DFT results

formula	system	functional	remark	result
Mg-Zr co-doped wurtzite AlN with 25% Mg and 25% Zr on the cation sites	stress-free, one quasi-random Al24Mg12Zr12N48 cell	DFT (r2SCAN)	-	stiffened longitudinal acoustic velocity along c 7.78 km/s
RuAl(110) (clean surface)	surface Ru atom (bonded to 6 Al and 4 Ru, and to Cl of the adsorbate; level with the adsorbate-free surface's top heavy atom; one of 4 alike) beside reacted SiMeCl3 (split into CH3Si (on Al and Ru) and 3 × Cl (on Al and Ru)), coverage 1.00 per nm²	PBEsol ΔSCF on r2SCAN+rVV10 geometries	its lab check passed, but had no case like this; its calibration, in a metal, may not carry over; other products may be lower	E_B(Ru 3d5/2) (E_F = 0, calibrated to one experimental line) 278.60 eV
second transition state in the aqueous cleavage of the Si-H bond of Si(SiH3)(PH2)(OH)-H (a cluster model of silicon with phosphorus) by water	3 further explicit waters, in pure water, associative path; at this point: Si-H breaks and H transfer	ωB97M-V/SMD//B3LYP-D4	-	WBI of the Si–H bond to the leaving group 0.38; IAO partial charge of the central Si 1.09 e; intrinsic atomic orbital (IAO) charge of the departing hydrogen -0.31 e
the gas-phase dissociation Se(iPr)2⁻ (in loosely held pieces) → Se(iPr) + iPr⁻	-	ωB97M-V//ωB97X-D3(BJ)	not checked against measurements; the ion is at best metastable	energy change on dissociation at 0 K 2.34 eV
the gas-phase reaction Sn(nPr)4 → SnH(nPr)3 + propene	-	PBE0-D3(BJ)	not checked against measurements	one-step activation enthalpy at 298 K 292.0 kJ/mol; S_TS − S_reactants at 298 K and 1 bar, single step 8 J/(mol K)
SiH₃SiH₂SiH₂(ads) → SiH₃SiH₂(ads) + SiH₂(ads) on CoSi₂(111) with Si termination	-	harmonic transition-state theory on RPBE//rev-vdW-DF2	a bond is so stretched that an adsorbate may be little more than its pieces	lg(k_rev/s⁻¹) at 300 °C, site-normalised, unit coverages 3.3
pristine Mo(110)	bis(ethylbenzene)molybdenum adsorbed on a full inhibitor layer of butanethiol (bound by BuSH → C4H9S* + ½ H2; 5.9 per nm²), 1.54 nm² cell, gas at 10 Pa	transition-state theory on r2SCAN+rVV10	not checked against measurements; a structure isn't fully relaxed; with estimated vibrations	log10(equilibrium coverage) of the molecularly adsorbed species at 250 °C, as a fraction of sites and with reactions neglected -10.9
paired La_Hf and V_O at the 180° DW on (100) in o-Hf₀.₅Zr₀.₅O₂ (Pca2_1)	with the tetragonal pattern reversed and the polar layers in register, cations ordered in planes that alternate along c, charge +1, defect at (0, 0, 0) and (0.25, -0.25, -0.25) of the non-polar parent's cell, 3-fold O site, one defect per 51 Å² of wall	r2SCAN on r2SCAN+rVV10 geometries	not checked against measurements; the defect partly reverses its neighbours; the defect changes its form as the wall passes; uncorrected for its images' field, which can attract the wall	abs(ΔE) between the two domains 0.201 eV
SiO₂(101) (α-cristobalite, 4.9 single silanols/nm²)	band of the Si-O stretch of OH bonded to Si (mixed with the motion of the slab's own bonds; one mode per cell) at the reacting site after the step O-H* + Ru(EtCp)(dmpd) → O-Ru(EtCp)* + Hdmpd (dmpd = 2,4-dimethylpentadienyl), 1.6 nm² cell	r2SCAN+rVV10	such values missed their lab check in r2SCAN+rVV10; the product may have lower forms	harm. freq. 927 1/cm; harmonic frequency ω of the deuterated analog (D for H) 927 1/cm
gas-phase reaction ZnH(tBu) → ZnH + tBu	-	PBE0-D3(BJ)	-	Zn-C bond length to the leaving ligand in the reactant 1.963 Å; Wiberg-Mayer bond order to the leaving group (total) 0.47; relaxed force constant (1/compliance constant) of the scissile bond 202 N/m; q_Bader(LG), reactant (LG = leaving group) -0.38 e; vertical bond dissociation energy, electronic energy only 284 kJ/mol
cleavage of the Si–Si bond in the Si cluster model SiH₂(OH)-SiF₃ by aqueous OH⁻	3 further explicit waters, etchant at 1 mol/L, associative path	r2SCAN-D4/SMD//B3LYP-D4	this method missed its lab check	free energy of the pre-reaction complex with respect to the isolated reactants at 25 °C -27.3 kJ/mol; relative Gibbs free energy of TS1 (Si-O bond forming and 2 H transfers, 25 °C, separated reactants set to zero) 18.8 kJ/mol; ΔG for forming the first intermediate, an adduct, from the separate reactants at 25 °C -22.1 kJ/mol; ΔG(separated reactants → TS2) for Si–Si bond cleavage at 25 °C -11.0 kJ/mol; Gibbs free energy change at 25 °C from the separated reactants to the second intermediate, with the bond broken and a new group bonded to the central atom -52.7 kJ/mol; Gibbs energy of the third transition state relative to the separated reactants (2 Si-O bonds form and H transfer, 25 °C) -13.6 kJ/mol
H-terminated Ge(110) except at the reaction site	reaction Ge2H6(g) → Ge2H5* + H* (dissociative adsorption) at two bonded surface atoms (bare Ge and bare Ge), 1.36 nm² cell	transition-state theory on RPBE//r2SCAN+rVV10	r2SCAN+rVV10 missed its lab check on barriers	lg(r/s⁻¹) per free surface site, gas → TS, 1 Torr, 300 °C -7.6; lg(r/s⁻¹) per free surface site, gas → TS, 1 Torr, 400 °C -6.2; lg(r/s⁻¹) per free surface site, gas → TS, 1 Torr, 500 °C -5.2